Calculated properties

* Si, complex formed by a substitutional boron dopant and a copper interstitial (B_Si–Cu_i): HSE06 association energy (positive = bound) for p-type limit, E_F = E_v 0.51 eV, association energy (positive = bound) for E_F = E_v + E_g/2 0.51 eV, association energy (positive = bound) for n-type limit, E_F = E_c 0.39 eV, association energy (positive = bound) for neutral pair from neutral constituents 1.54 eV
* Ge8Se7S (space group P-1), neutral selenium vacancy defect (Vac_Se), 2i site at (0.36, 0.34, 0.35), Se-rich conditions: r2SCAN+rVV10 ΔE_f 2.4 eV
* SrCa2Se3 (space group P-3m1), antisite calcium on the strontium sublattice (Ca_Sr), defect formation energy minimized over growth conditions: r2SCAN+rVV10 with HSE06 band edges formation energy ΔE_f with the Fermi level at the center of the bandgap 0.01 eV
* L12 Ni3Pd, (1 1 1)-oriented surface, terminated by Ni3Pd over Ni3Pd: r2SCAN out-of-plane displacement of outer nickel atoms (positive away from the slab centre) -0.05 Å, out-of-plane displacement of outer palladium atoms (positive away from the slab centre) 0.05 Å
* Sr2P2S6 (space group P2_1/c), hydrogen interstitial (H_i): r2SCAN with HSE06 band edges ZPL energy for electron capture by the 0 charge state 2.22 eV, Franck–Condon relaxation energy on electron trapping by the 0 charge state 1.53 eV, vertical emission energy for radiative electron capture by the 0 state 0.69 eV, PL FWHM (300 K, electron capture, initial charge 0) 0.69 eV
* Ba4Bi2O (space group I4mm), native bismuth interstitial (Bi_i): HSE06 (remark: further charges may be stable) (+/3+) transition level above the valence band 0.10 eV, (+/3+) transition level below the conduction band 0.97 eV, (0/+) donor level above the valence band 0.26 eV, (0/+) donor level below the conduction band 0.81 eV, (-/0) acceptor level above the valence band 0.34 eV, (-/0) acceptor level below the conduction band 0.73 eV
* ScNi2Si2 (space group I4/mmm), (0 0 1)-oriented surface, terminated by Sc over Si and, on the other side, terminated by Si over 2 Ni: r2SCAN surface energy averaged over both terminations 1.93 J m-2, half the trace of the mean surface stress tensor (tensile positive) 0.1 N/m
* lapieite (CuNiSbS3), antisite copper on the nickel sublattice (Cu_Ni): HSE06 (0/+) donor level above the valence band 0.14 eV, (0/+) donor level below the conduction band 1.28 eV, (-/0) acceptor level above the valence band 0.97 eV, (-/0) acceptor level below the conduction band 0.45 eV